## 4H-SiC, (10$\bar{1}$0) face, d$_{slab}$ = 8.0 Å, hydrogen termination
PBE+D3 results
E$_{vac}$ − E$_{VBM}$: 5.03 eV